- CuF8Li6 (space group I4/mmm): r2SCAN shifted to the HSE06 gap onset of direct absorption at 1 per μm 4.36 eV, calculated onset above band gap 0.10 eV, onset of direct absorption at 10 per μm 7.88 eV, direct absorption at 589 nm 0.00 per μm, efficiency of an ideal solar cell 0.5 μm thick by direct absorption 0.0 %
- Cu3Ag4 (space group I4/mmm): r²SCAN states at the Fermi level 0.28 per eV per atom
- IrRu5W2 (space group Amm2), recoil-free γ-ray resonance absorption by iridium-193: r²SCAN isomer shift against Ir metal (Ir) 1.18 mm/s
- AuC2SbZr4 (space group P-6m2): r²SCAN electrons per atom (filled shells, Zr 4d) 3.0, band centre from the Fermi level (filled shells, Zr 4d) -2.81 eV, electrons per atom (filled shells, Au 5d) 9.6, band centre from the Fermi level (filled shells, Au 5d) -4.85 eV, electrons per atom (filled shells, C 2p) 3.3, band centre from the Fermi level (filled shells, C 2p) -3.31 eV
- CrGaRuV (space group F-43m): r²SCAN absorption of a small sphere in water (400 to 700 nm) 7.2 μm²/μm³, absorption of a small sphere in water (700 to 1350 nm) 3.6 μm²/μm³
- C3H3N3S3 (space group P-1): r2SCAN+rVV10 distance to the next valence band 0.11 eV
- Br8CoCsCu2 (space group P-1): HSE06 sizes of the largest moments within atomic spheres (Co) 2.59 μB, sizes of the largest moments within atomic spheres (Cu) 0.59 μB, sizes of the largest moments within atomic spheres (Br) 0.13 μB
- Mo2NpO6 (space group P42/mnm): r2SCAN+U site moments (Np) 2.30 μB, site moments (Mo) 1.41 μB
- anti-Th3P4-type Bi3La4: r²SCAN mean spins with what they induce (La) 0.65 μB
- Y4GaSnO (space group Cmcm): r²SCAN volume 24.1 Å³ per atom
- Cr2Ru3V3 (space group Immm): r²SCAN plasma frequency 3.82 eV, rms Fermi velocity 3.13 ×10⁵ m/s, resistivity times mean free path 11.4 ×10⁻¹⁶ Ω m², lowest plasma frequency 1.86 eV, highest plasma frequency 4.54 eV, resistivity times mean free path along best axis 8.06 ×10⁻¹⁶ Ω m²
- AgAu4Sb3Sr2 (space group P-4m2): r2SCAN+rVV10 mean Bader basin volume (Sr) 20.0 Å³, mean Bader basin volume (Ag) 21.1 Å³, mean Bader basin volume (Au) 26.0 Å³, mean Bader basin volume (Sb) 26.2 Å³
- IrPd2Te4 (space group C2/m): r²SCAN interband ε2 (3 eV) 11, interband ε2 (5 eV) 7.2
- Y5Ni2Al3 (space group Cmcm): r²SCAN plasma frequency 1.99 eV, rms Fermi velocity 2.11 ×10⁵ m/s, resistivity times mean free path 28.5 ×10⁻¹⁶ Ω m², lowest plasma frequency 1.62 eV, highest plasma frequency 2.17 eV, resistivity times mean free path along best axis 25.4 ×10⁻¹⁶ Ω m²
- BrCs2Hg (space group Cmcm): r2SCAN+rVV10 calculated band gap 0.00 eV
- Ba2Cu3PtSb4 (space group P-4m2): r²SCAN electrons per atom (filled shells, Ba 5p) 6.0, band centre from the Fermi level (filled shells, Ba 5p) -13.59 eV, electrons per atom (filled shells, Pt 5d) 9.2, band centre from the Fermi level (filled shells, Pt 5d) -3.16 eV, electrons per atom (filled shells, Cu 3d) 9.8, band centre from the Fermi level (filled shells, Cu 3d) -3.12 eV